Computed values

The (11-20) surface of Ag6InAl in R-3 (3.8 Å film) was studied in LDA, where its E_vac − EF equals 4.74 eV. a CaPtAl(100) slab in P4/nmm (6.3 Å film) was studied in HSE06, where its E_vac − EF equals 3.36 eV. Within WC, an Y3Se2S2(001) slab in C2/m (13.6 Å film) is found to have an E_vac − EF of 3.88 eV. The (100) surface of CaRuRhAs2 in I-4m2 (4.1 Å film) was studied in PBEsol, where its E_vac − EF equals 4.57 eV. Within r²SCAN, a Heusler HoAu2In(110) slab (4.9 Å film) is found to have an E_vac − EF of 3.57 eV. The (11-20) surface of BaLaTe2 in R-3m (4.6 Å film) was studied in HSE06, where its E_vac − EF equals 2.39 eV. Within r2SCAN+SOC, a Sc6Au5Ag(010) slab in Cmmm (14.3 Å film) is found to have an E_vac − EF of 3.69 eV. a VMo2(001) slab in C2/m (8.7 Å film) was studied in r²SCAN, where its E_vac − EF equals 4.58 eV. Within r2SCAN+SOC, a Ba2Zn2Al(010) slab in C2/m (7.4 Å film) is found to have an E_vac − EF of 1.86 eV. a RuRh4Pt4(100) slab in I4/mmm (16.3 Å film) was studied in r2SCAN+SOC, where its E_vac − EF equals 4.79 eV. A (100) film of BaAu4As2 (about 12 Å thick (on the ordered crystal's own axes)) was studied in HSE06, where its E_vac − EF equals 3.51 eV. a V11Co(001) slab in Immm (12.3 Å film) was studied in HSE06, where its E_vac − EF equals 4.91 eV. Within LDA, a ScO(11-20) slab in R-3m (13.1 Å film) is found to have an E_vac − EF of 2.41 eV. a CaPtSiGe2(100) slab in I4mm (17.4 Å film) was studied in r2SCAN+SOC, where its E_vac − EF equals 4.16 eV. Within PBEsol, the (10-10) surface of VIrGa in P-62m (12.4 Å film) is found to have an E_vac − EF of 4.70 eV. Within r2SCAN+rVV10, a V2WSi6(001) slab in C222 (19.1 Å film) is found to have an E_vac − EF of 4.25 eV.